Simulation summary

Li2AlCoO4 (P2/m) was studied in N12, where its cell volume per atom equals 8 Å³ per atom.